Compound, Space group, Case, Theory, Result
cubic Zn₂Ge₃O₈, P4₃32, -, "a learned potential, harmonic, on a structure that the potential relaxed and DFT didn't", "MLIP-predicted lowest ω_opt(Γ) (< 0 if imaginary) 119 1/cm; MLIP highest zone-center phonon frequency without the non-analytical correction 804 1/cm; lowest vibrational wavenumber among modes that double the unit cell (machine-learned force field, negative when imaginary) 71 1/cm; wavenumber of the largest imaginary mode from a machine-learned force field (written as negative, 0 if absent) 0 1/cm; highest phonon wavenumber calculated with a machine-learning force field 825 1/cm; average vibrational frequency calculated with a machine-learned force field 424 1/cm"
rhombohedral Ni₄Al₃Ge, R-3m, -, "r2SCAN, from the optical spectrum", Drude plasma energy ħω_p 6.80 eV
monoclinic Sc₂Hf₃Ge₄, P2₁/c, (10-1)-oriented surface, DFT-r2SCAN, vacuum work function 3.62 eV
monoclinic AuAsO₄, C2/c, -, DFT-r2SCAN, "κL along the highest-κ direction at 300 K (r2SCAN, BTE) 12.06 W m-1 K-1"
Ti3ON, R3c, -, DFT-r2SCAN, "principal plasma energy ratio ħω_p,mid/ħω_p,max 0.92; planar-surface αs 45 %; visible light transmittance of a film 10 nm thick 25 %; −ε′/ε″ (633 nm) 0.00; reflectance (633 nm) 48 %; difference in reflectivity between polarization directions at a wavelength of 633 nm 4 points"
cubic MgMo₂O₄, Fd-3m, -, r2SCAN+U, "mean free path at which the normalized cumulative κph reaches 0.5 at 300 K in r²SCAN+U BTE calculations 186.9 nm; Γ_4ph/Γ_total of heat-carrying phonons at 300 K (r2SCAN+U, BTE) 18.9 %; r2SCAN+U lattice thermal conductivity at 300 K for a grain size of 50 nm, normalized to the bulk value 30.3 %"
cubic Mg₃N₂, -, -, DD-r2SCANH, difference between the lowest direct and fundamental band gaps (E_dir − Eg) in DD-r2SCANH 0.00 eV
tetragonal ordered Hf₀.₅Zr₀.₅O₂, P-4m2, -, DFT-r2SCAN, density 8.25 g/cm3; signed distance to the hull of all other phases (positive above) 38 meV per atom; cohesive energy of the solid 7.64 eV per atom
monoclinic ScVTe₂O₈, P2₁/c, (100)-oriented surface, r2SCAN+rVV10, E_surf 0.29 J m-2
cubic BaBiO₃, Pm-3m, -, DFT-r2SCAN, transport spin polarization (negative if minority spins dominate) 0.00 %; smallest principal plasma frequency 4.06 eV; largest principal value of the plasma frequency tensor 4.06 eV; electron mean free path–resistivity product λρ_0 26.1 10⁻¹⁶ Ω m²; (ρλ)_min (best transport axis) 26.1 10⁻¹⁶ Ω m²; ρ0λ along the worst transport axis 26.1 10⁻¹⁶ Ω m²
cubic Si₃As₄, P-43m, -, r2SCAN+rVV10, "κL along the highest-κ direction at 300 K (r2SCAN, BTE) 20.46 W m-1 K-1"
tetragonal Ba₃TiO₅, P4/ncc, -, DFT-r2SCAN, density 5.57 g/cm3; cohesive energy of the solid 5.96 eV per atom
orthorhombic Cr₂Mo₃O₁₂, -, -, "HSE06, on the structure from r2SCAN+U", electronic dielectric constant 3.59
antiperovskite Er3TlC, Pm-3m, (110) surface, DFT-PBEsol, E_surf 1.49 J m-2
tetragonal Cu₃VO₄, I-42m, -, r2SCAN+U, average volume per atom 11.7 Å³/atom
monoclinic Ti₂V₂C₃, C2/m, (201)-oriented surface, DFT-r2SCAN, E_surf 2.52 J m-2